hexagonal TaN (P$\bar{6}$m2, #187), Ti-on-Ta substitution
functional: optB86b-vdW on r²SCAN geometries
remark: not checked against measurements
E$_{sol}$(Ti), μ_Ti = E$_{bulk}$(Ti), μ_Ta = E$_{bulk}$(Ta): -0.76 eV

gaseous ZnMe(NiPr2)
functional: PBE0-D3(BJ)
total dipole moment: 0.28 D
energy of the highest occupied molecular orbital: -5.58 eV
calculated H-L gap: 5.30 eV
zero-point vibrational energy (ZPVE): 601.8 kJ mol⁻¹
standard entropy S° at 298 K: 478 J/(mol K)
calculated harmonic wavenumber of the strongest IR absorption band: 3125 cm^-1

fluorinated cubic bixbyite In$_{2}$O$_{3}$(111) (bridging F: 3.4 nm⁻²), etch step *InF + *O + HF(g) + H2O(g) → *InF-F + *O-H + H2O(g) (HF splitting its H-F bond over InF and O, with H2O as the proton's relay), at a site with one In that starts bonded to O at 2.15, O at 2.16, O at 2.20, O at 2.25, O at 2.27 and F at 2.28 Å, 1.78 nm² cell
functional: rev-vdW-DF2//r²SCAN+rVV10
remark: not checked against measurements; no saddle was found; other bonds change too; the barrier from the intact adsorbed state is unknown; the path is probably at a poor site
effective activation energy E$_{a}$,eff (largest rise from any state to any subsequent state, desorption included): 0.49 eV

initially bare diamond(100), with symmetric dimers (2×1), after adsorbing 23.7 F per nm², removal of one surface atom as CF3(g), 1.01 nm² cell
functional: rev-vdW-DF2//r²SCAN+rVV10
remark: not checked against measurements; a rebuilt layer, which a real surface needn't reach; an upper bound; r2SCAN+rVV10's magnetism here may be an artefact
lowest removal energy found among the sites, with any ligands supplied by the surface: 3.45 eV

MgBr$_{2}$ → MgBr + Br (gas phase)
functional: r²SCAN-D4//ωB97X-D3(BJ)
remark: not checked against measurements
energy required to break the bond at T = 0 K: 4.08 eV

amorphous indium gallium oxide (In:Ga = 2:1 in atomic ratio) with interstitial oxygen, site-averaged
functional: DD-PBE0
remark: a learned potential made the glass; not checked against measurements, and a related check on crystals missed
E$_{CBM}$ - E(0/2-): 1.11 eV
E(0/2-) - E$_{VBM}$: 2.09 eV

an adatom of H on free-standing monolayer WSe2 (2H) under 2% biaxial tension
functional: HSE06
remark: the same atoms are lower as another defect; such values missed their lab check
E(+/0) - E$_{VBM}$: 1.01 eV
E$_{CBM}$ - E(+/0): 0.78 eV
(+1/0) charge transition level relative to the vacuum level: -4.55 eV

otherwise clean Si(001)-2×1 with in-plane strain ε∥ = −3.0%, reaction GeH3* → GeH2* + H* (decomposition of an adsorbed fragment; the group's H moves to a surface Si atom that is two bonds from its site, and its Ge atom bonds to a surface Si atom that is bonded to its site) at the two atoms of one dimer (Si-GeH3 and Si-H), cell cross-section 2.22 nm² parallel to the surface
functional: HSE06-D3(BJ)//r²SCAN+rVV10
remark: not checked against measurements; a bare dimer is flat rather than buckled in some state
ΔE$_{rxn}$, product at the best site found: -1.05 eV